DFT results

clean Ru(0001) surface, reaction [C5H14NSi]* + Ru(acac)2(CO)2 → acac* + [C5H14NSi]Ru(acac)(CO)2* (Ru(acac)2(CO)2 = bis(acetylacetonato)dicarbonylruthenium) at a full inhibitor layer of (dimethylamino)trimethylsilane (bound by SiMe3(NMe2) → SiC5H14N* + ½ H2; 1.9 per nm²), 1.57 nm² slab cell, gas phase at 10 Pa
functional: transition-state theory on rev-vdW-DF2//r²SCAN+rVV10
remark: not checked against measurements; from a constrained structure, not a true saddle; with estimated vibrations
log10 of the first-order rate constant for reaction of the adsorbed species, in s⁻¹, at 250 °C: -30.5

OH-terminated amorphous SiO₂ (4.1 OH nm⁻²), reaction [C4H12NSi]* + Mo(CO)6 → [C4H12NSi]Mo(CO)5* + CO at a full inhibitor layer of bis(dimethylamino)dimethylsilane (bound by SiMe2(NMe2)2 + H* → SiC4H12N* + C2H7N; 2.1 per nm²), less one molecule per cell,, 1.45 nm² slab cell, gas phase at 10 Pa
functional: transition-state theory on HSE06-D3(BJ)//r²SCAN+rVV10
remark: not checked against measurements; an unconfirmed saddle; one patch of a glass that a learned potential made; the reference layer relaxed to a lower form; the slab has a lower form; with estimated vibrations
log10 of the first-order rate constant for reaction of the adsorbed species, in s⁻¹, at 250 °C: -4.9

amorphous Si₃N₄ with 4.3×10¹⁴ cm⁻² NH₂ and 4.3×10¹⁴ cm⁻² NH, reaction N-[C4H8O]* + Hf(NMe2)4 → N-Hf(NMe2)3* + [C4H8O]NMe2* (Hf(NMe2)4 = tetrakis(dimethylamido)hafnium) at a full inhibitor layer of butanal (bound by butanal → C4H8O*; 0.9 per nm²), 1.16 nm² slab cell, gas phase at 10 Pa
functional: transition-state theory on optB88-vdW//r²SCAN+rVV10
remark: not checked against measurements; its edge-sharing tetrahedra may be unusually reactive; one patch of a glass that a learned potential made; the slab has a lower form; with estimated vibrations
log10 of the first-order rate constant for reaction of the adsorbed species, in s⁻¹, at 250 °C: -7.8

OH-terminated amorphous HfO₂ (6.7 OH nm⁻²), reaction [C6H6N]* + Ru(tmm)(CO)3 → [C6H6N]Ru(tmm)(CO)2* + CO (Ru(tmm)(CO)3 = tricarbonyl(trimethylenemethane)ruthenium) at a full inhibitor layer of aniline (bound by aniline + OH* → C6H6N* + H2O; 4.2 per nm²), 1.19 nm² slab cell, gas phase at 10 Pa
functional: transition-state theory on optB88-vdW//r²SCAN+rVV10
remark: not checked against measurements; from a constrained structure, not a true saddle; one patch of a glass that a learned potential made; with estimated vibrations
log10 of the first-order rate constant for reaction of the adsorbed species, in s⁻¹, at 250 °C: -26.9

OH-terminated amorphous Al₂O₃ (7.2 OH nm⁻²), reaction O-H* + MoO2Cl2 → O-MoO2Cl* + HCl at a full inhibitor layer of aniline (bound by aniline + OH* → C6H6N* + H2O; 4.5 per nm²), 1.11 nm² slab cell, gas phase at 10 Pa
functional: transition-state theory on optB88-vdW//r²SCAN+rVV10
remark: not checked against measurements; an unconfirmed saddle; one patch of a glass that a learned potential made; the slab has a lower form; with estimated vibrations
log10 of the first-order rate constant for reaction of the adsorbed species, in s⁻¹, at 400 °C: -1.6

2×1-reconstructed Si(100) with both atoms of each dimer terminated by one H apiece, reaction Si-H* + Ru(cymene)(chd) → Si-Ru(chd)(cymene·H)* (Ru(cymene)(chd) = (1,3-cyclohexadiene)(p-cymene)ruthenium), 1.18 nm² slab cell, gas phase at 10 Pa
functional: transition-state theory on rev-vdW-DF2//r²SCAN+rVV10
remark: this method missed its lab check on sticking probabilities; a higher saddle may lie on the way; a lower path may exist; crowded by its periodic images; with estimated vibrations
log10 of the first-order rate constant for reaction of the adsorbed species, in s⁻¹, at 250 °C: 3.6

clean Mo(110) surface, reaction Mo(PhEt)2 → Mo(PhEt)* + PhEt* (Mo(PhEt)2 = bis(ethylbenzene)molybdenum) at a full inhibitor layer of ethanol (bound by EtOH → C2H5O* + ½ H2; 5.9 per nm²), 1.54 nm² slab cell, gas phase at 10 Pa
functional: transition-state theory on optB88-vdW//r²SCAN+rVV10
remark: not checked against measurements; from a constrained structure, not a true saddle; the inhibitors move aside, over an unknown barrier; the top may be a constrained point on the way into the layer; with estimated vibrations
log10 of the first-order rate constant for reaction of the adsorbed species, in s⁻¹, at 250 °C: -28.4

bare (100) face of TiN, reaction [C5H4N]* + Ru(chd)(CO)3 → [C5H4N]Ru(chd)(CO)2* + CO (Ru(chd)(CO)3 = tricarbonyl(1,3-cyclohexadiene)ruthenium) at a full inhibitor layer of pyridine (bound by pyridine → C5H4N* + ½ H2; 4.5 per nm²), 1.78 nm² slab cell, gas phase at 10 Pa
functional: transition-state theory on optB88-vdW//r²SCAN+rVV10
remark: not checked against measurements; from a constrained structure, not a true saddle; its electronic state is in doubt; with estimated vibrations
log10 of the first-order rate constant for reaction of the adsorbed species, in s⁻¹, at 250 °C: -50.4

clean W(110) surface, reaction Hf(OtBu)4 → Hf(OtBu)3* + OtBu* (Hf(OtBu)4 = tetrakis(tert-butoxo)hafnium) at a full inhibitor layer of pyridine (bound by pyridine → C5H4N* + ½ H2; 4.7 per nm²), 1.48 nm² slab cell, gas phase at 10 Pa
functional: transition-state theory on rev-vdW-DF2//r²SCAN+rVV10
remark: not checked against measurements; a structure isn't fully relaxed; from a constrained structure, not a true saddle; the inhibitors move aside, over an unknown barrier; with estimated vibrations
log10 of the first-order rate constant for reaction of the adsorbed species, in s⁻¹, at 250 °C: -41.1